Simulation summary

formula & space group & system & functional & remark & result \\
\hline
iodine loss from adsorbed MoI₄ (MoI₄* → MoI₃* + I*) on the Mo/Si-terminated (110) slab of tetragonal MoSi₂ & - & - & optB88-vdW//rev-vdW-DF2 & the same calculation in rev-vdW-DF2 missed its lab check; the saddle has no imaginary mode on a rigid slab & Ea from the adsorbed reactant 0.47 eV; transition-state energy referenced to the vapor-phase reactant -5.43 eV \\
InGaZnO4 (R3m) with B on 25% of the Ga sites (3.1×10²¹ cm⁻³) & - & crystal with Ga and Zn in separate layers, periodic array of neutral dopants, at the undoped r2SCAN lattice, site symmetry 3m, no spin-orbit coupling & TASK on r2SCAN geometries & not checked against measurements & number of free charge carriers in the host bands per impurity atom 0.00 \\
Ti at the (101̄2)[12̄10] symmetric tilt grain boundary of hcp Ru & - & 0.69 nm² per solute atom & RPBE & the same calculation in r2SCAN missed its lab check & segregation energy at the preferred site with respect to the substitutional position in bulk Ru (negative = exothermic) -0.37 eV \\
hydrogen interstitial (H_i) in amorphous In-Ga oxide with In:Ga = 1:2 & - & - & hybrid DFT (HSE06) & a learned potential made the glass; not checked against measurements; some of its traps are shallow in r2SCAN, and may ionise in a larger cell & inter-site SD of the energy change on going from the hydride to a hydroxyl beside two trapped electrons at net charge -1 0.39 eV \\
decomposition of adsorbed Al(CH₃)₃ to adsorbed Al(CH₃)₂ and adsorbed CH₃ on the Mo(111) surface & - & - & harmonic transition-state theory on optB88-vdW//rev-vdW-DF2 & the same calculation in rev-vdW-DF2 missed its lab check on barriers & log10 of the forward rate constant in s⁻¹ at 200 °C 8.0; log10 of the forward rate constant in s⁻¹ at 300 °C 8.8; log10 of the forward rate constant in s⁻¹ at 400 °C 9.4; log10 of the reverse rate coefficient in s⁻¹ per surface site at 300 °C, for unit coverages of the reacting species 8.7; log10 of the reaction probability per gas-surface collision at 300 °C 0.0 \\
nickel monoaluminide & Pm3̄m & ledge along [011] on the (100) surface terminated by the Al layer, unreconstructed, one layer high, from the vicinal (5 -1 1) surface with terraces 10.1 Å wide, second lowest-energy edge termination in PBEsol at midway chemical potentials, whose least coordinated atom is Al with 6 neighbours, stoichiometric & DFT-PBEsol & the same calculation in r2SCAN+rVV10 missed its lab check & step formation energy E_step per unit cell along the step 413 meV; step formation energy β per unit length 101.9 meV/Å \\
I adlayer on the Al-terminated RuAl(100) surface & - & supercell area of 1.07 nm² & r2SCAN+rVV10//rev-vdW-DF2 & not checked against measurements & average formation energy per adsorbate with respect to I2 gas, 0.9 adsorbates/nm² -2.06 eV; average formation energy per adsorbate with respect to I2 gas, 1.9 adsorbates/nm² -2.03 eV; average formation energy per adsorbate with respect to I2 gas, 2.8 adsorbates/nm² -2.02 eV; average formation energy per adsorbate with respect to I2 gas, 3.7 adsorbates/nm² -2.00 eV; average formation energy per adsorbate with respect to I2 gas, 4.7 adsorbates/nm² -1.95 eV; average formation energy per adsorbate with respect to I2 gas, 5.6 adsorbates/nm² -1.89 eV \\
CH₃OH* dissociation to CH₂OH* + H* at the (211) surface of iridium & - & - & rev-vdW-DF2 & not checked against measurements & ΔEr (each adsorbed species calculated separately) -0.79 eV \\
initially clean a-InGaZnO₄ after O → 2 Cl exchange at 3.4 O sites per nm² & - & reaction O(surface) + Cl2(g) → 2 Cl(surface) + 1/2 O2(g), 1.16 nm² supercell & HSE06//r2SCAN+rVV10 & not checked against measurements; a rebuilt layer, which a real surface needn't reach; one patch of a glass that a learned potential made & ΔEr averaged over coverage from 0 to this value -1.53 eV \\
CoCp(CO)2 adsorbed on Si0.5Ge0.5(100)-(2×1), with one Cl on each dimer atom & - & coverage 0.82 per nm², intact & HSE06-D3//r2SCAN+rVV10 & not checked against measurements; one random arrangement of the alloy & E_slab+ads − E_slab − E_ads,free -0.47 eV \\
the reaction SiBr3CH3* → SiBr2CH3* + Br* on Si-terminated C54-TiSi2(111) & - & - & RPBE//rev-vdW-DF2 & the reactant is unbound in this method, so this means little & Ea from the adsorbed reactant 0.77 eV \\
aqueous equilibrium [CoCl3(H2O)3]⁻ ⇌ [CoCl3(OH)]²⁻ + 2 H2O + H⁺ & - & - & ωB97M-V/C-PCM//B3LYP-D4 with no outer waters and a literature proton hydration energy & the same calculation in ωB97M-V/SMD missed its lab check & acid dissociation exponent at 25 °C 8.2 \\
substrate-free ZrO₂ film 8 cation layers thick, cut parallel to the (1̄01) plane of the monoclinic P21/c crystal & - & O → 2 Cl substitution, 1 per 35 Å² on each side & r2SCAN+rVV10 & not checked against measurements & (d_1,2 − d_bulk)/d_bulk for cation planes numbered from the surface (mean over both sides of the slab) -5.1 %; (d_2,3 − d_bulk)/d_bulk for cation planes numbered from the surface (mean over both sides of the slab) 4.1 %; (d_3,4 − d_bulk)/d_bulk for cation planes numbered from the surface (mean over both sides of the slab) 0.2 %; (d_4,5 − d_bulk)/d_bulk for cation planes numbered from the surface (mean over both sides of the slab) 0.5 % \\
rutile TiO₂ supercell (16 formula units) with 1 Sc substituting for Ti and 1 F for O & - & clamped single-domain crystal at 0 K, lowest-energy atomic arrangement found, optimized at zero stress, space group Cm, referred to ideal rutile axes a ≤ b & DFT-PBEsol & the same calculation in r2SCAN+rVV10 missed its lab check; a very soft mode makes the permittivity uncertain along one axis; functionals disagree on how polar it is; the cell is polar, so this may be a frozen ferroelectric's response; undoped rutile TiO2 comes out much too soft & lowest principal static dielectric constant 318; middle eigenvalue of the static dielectric tensor 600; static dielectric constant κ along the highest-permittivity principal axis 980 \\
hydrogen-terminated 4H-SiC(0001) with one Si-H bond per top-layer Si atom & - & etch step (*C)3SiH + HF(g) → (*C)3SiF + H2(g) (HF replacing H), cell area 0.98 nm² & r2SCAN+rVV10 & on the hexagonally stacked one of this polytype's two terraces; charges from the smooth valence density & Bader charge on the reacting Si in the TS 2.78 e; Bader charge on the reacting F in the TS -0.78 e \\
transition state of the gas-phase ligand exchange Cu(Me-amd) + BH3 → CuH + BH2N(C(CH3)(NCH3))(CH3) & - & singlet path, step 2 of 2; Me-amd: N,N'-dimethylacetamidinate & ωB97X-D3(BJ) & - & imaginary frequency magnitude 274 cm⁻¹; internuclear distance R(Cu–B) of the additional bond between the two reactant fragments 2.15 Å; bond order (Mayer) of the additional Cu···B bonding interaction between the reactants 0.48; Hirshfeld charge of the first reactant fragment 0.34 e \\
dicobalt hexacarbonyl tert-butylacetylene adsorbed on α-cristobalite SiO2(101) with 4.9 single silanols per nm² & - & coverage 0.61 per nm², intact & r2SCAN+rVV10 & - & net Bader charge of the adsorbate 0.00 e; adsorbate-induced shift of the vacuum level -0.05 eV \\
interstitial F at the metastable form of the coincidence interface of Si-terminated NiSi2(111) with O-terminated α-quartz SiO2(0001) & - & interfacial solute density of one atom per 0.88 nm², 7:4 surface cells in coincidence at 19.1°, SiO₂ side strained by 2.4% and 2.4% & DFT-PBEsol & the same calculation in r2SCAN missed its lab check; an idealized interface, with no sites tried inside the SiO2; the partner has distorted; the clean interface may be only metastable; the fracture surfaces are metastable; the conductor would break within itself first; the bare oxygen-rich face may have a lower form & Rice-Wang change in cleavage work per impurity atom (negative when embrittling), impurity left on the NiSi₂ side of the cleaved interface -0.28 eV \\
gaseous SiH(CF3)⁺ & - & doublet, cation of: hydrido(trifluoromethyl)silicon & ωB97X-D3(BJ) & - & Si-H internuclear distance 1.491 Å; Si-C internuclear distance 1.981 Å; angle C-Si-H 113 deg \\
NH₂/OH/NH-terminated amorphous Si₂N₂O (1.7, 3.4 and 3.4 groups/nm², respectively) & - & reaction N-H* + BCl3 → N-BCl2* + HCl, at a gas pressure of 10 Pa, in a 1.18 nm² simulation cell & transition-state theory on ωB97M-V//r2SCAN+rVV10 & r2SCAN+rVV10 missed its lab check on sticking probabilities; its edge-sharing tetrahedra may be unusually reactive; one patch of a glass that a learned potential made; the slab has a lower form; with estimated vibrations & decadic logarithm of the reaction probability per incident molecule at 250 °C 0.0 \\
clean W(110) & - & trichloro(cyclopentadienyl)hafnium adsorbed on a full inhibitor layer of acetylacetone (enol) (bound by Hacac → C5H7O2* + ½ H2; 2.7 per nm²), at a gas pressure of 10 Pa, in a 1.48 nm² simulation cell & transition-state theory on optB88-vdW//r2SCAN+rVV10 & not checked against measurements; with estimated vibrations & log10 θeq of the intact molecule at 250 °C, neglecting reactions -8.4 \\
AlN(10-10), with one NH2 on each top Al and one H on each top N & - & band of the bend of NH bonded to Al and Hf (the higher in wavenumber of 2 such; one mode per cell) at the reacting site after the step N-H* + Hf(NEtMe)4 → N-Hf(NEtMe)3* + HNEtMe, 0.9 nm² cell & r2SCAN+rVV10 & noisy force constants; the product may have lower forms & contribution of the assigned motion to the band 71 % \\
titanium trialuminide & I4/mmm & randomly distributed substitutional Al on Ti sites, D0₂₂-type, defect concentration 25% on the titanium sublattice, 6.2 per 100 sites overall & DFT-PBEsol & - & DOS at EF 0.43 states/(eV atom) \\
α-SnO & P4/nmm & interstitial Mg & DD-RSH-CAM & - & distance between Mg and its nearest neighbor O in the +2 charge state 1.96 Å; distance between Mg and its nearest neighbor O in the +1 charge state 1.98 Å; distance between Mg and its nearest neighbor O in the 0 charge state 1.99 Å \\
reaction Al(C2H5)2(hfac)* → Al(C2H5)2* + hfac* on Al-terminated θ-CuAl2(001) & - & hfac: hexafluoroacetylacetonate & harmonic transition-state theory on rev-vdW-DF2 & this method missed its lab check on barriers; the surface itself rearranges; the barrier may be too low, as DFT didn't follow the whole path; DFT didn't follow the whole path & log10 of the reverse rate coefficient in s⁻¹ per surface site at 300 °C, for unit coverages of the reacting species 5.0 \\
pre-reactive complex for gas-phase ligand exchange between NbBr₅ and AlCl₃ to form NbBr₄Cl and AlBrCl₂ & - & total electron spin 0 & ωB97X-D3(BJ) & - & r(Al–Br) for the bond made in the reaction 2.49 Å; Al–Br Mayer BO (bond made in the reaction) 0.56 \\
isolated Rh atom on a suspended pristine 1H-MoSe₂ monolayer & - & TS for passing through the sheet & r2SCAN+rVV10 & - & out-of-plane distance from the center plane of the sheet 0.41 Å; net atomic charge of Rh from Bader analysis -0.07 e; Hirshfeld atomic spin moment, Rh 0.25 μB; net spin moment 1 μB; nearest-neighbour Rh–Se distance 2.37 Å; nearest-neighbour Rh–Mo distance 2.39 Å \\
Na–Y pair (neutral atoms, isolated) & - & projectile: Y, target: Na at rest, energy: lab frame, scattering: classical, potential: repulsive part, state: lowest found & scalar-relativistic r2SCAN & not checked against measurements & cross-section for nuclear stopping at an energy of 487 eV 551 eV Å²; cross-section for nuclear stopping at an energy of 1460 eV 906 eV Å²; cross-section for nuclear stopping at an energy of 4867 eV 1500 eV Å²; cross-section for nuclear stopping at an energy of 14602 eV 2040 eV Å² \\
the aqueous cleavage of the Si-Si bond of Si(SiH3)(OH)2-SiH3 (a cluster model of silicon) by water (helped by HF) & - & 3 further explicit waters, etchant at 1 mol/L, direct path with no adduct & ωB97M-V/C-PCM//B3LYP-D4 & this method missed its lab check & maximum Gibbs energy rise from the reactants or any minimum to a later transition state at 25 °C 112.5 kJ mol⁻¹; log10 of the Eyring rate constant per bond (s⁻¹) at 25 °C and 1 M etchant -6.9 \\
Si–Ca pair (neutral atoms, isolated) & - & lowest state found, referenced to the free atoms & scalar-relativistic CCSD(T) & not checked against measurements & interaction energy at a separation of 0.45 Å 897.6 eV; interaction energy at a separation of 0.5 Å 667.9 eV; interaction energy at a separation of 0.6 Å 399.8 eV; interaction energy at a separation of 0.7 Å 261.1 eV; interaction energy at a separation of 0.8 Å 180.9 eV; interaction energy at a separation of 0.9 Å 123.6 eV \\
pseudomorphic Ru on fcc Co(100) & - & 3 monolayers & r2SCAN+rVV10 & - & electron work function 5.10 eV; shortest interfacial bond length to substrate Co 2.62 Å; average Bader charge of the first-layer atoms -0.08 e; size of the outermost atomic layer's Hirshfeld spin moment, per atom 0.14 μB; Ed − EF of the surface layer -1.77 eV \\
HZO & Pc & La-on-Zr substitution, polar orthorhombic phase, Hf and Zr in alternate (001) planes, charge -1, atom: Hf with 7 O at 2.01 to 2.32 Å, 3.7 Å from the defect & r2SCAN ΔSCF & such values missed their lab check, which had only other elements; the frozen core may make Hf's shifts 10 to 20% too large & Hf 4f core-level binding energy shift from the defect-free crystal -0.29 eV; initial-state contribution to the Hf 4f core-level shift relative to the perfect crystal -0.29 eV; final-state relaxation contribution to the Hf 4f BE shift from the perfect-lattice value 0.00 eV \\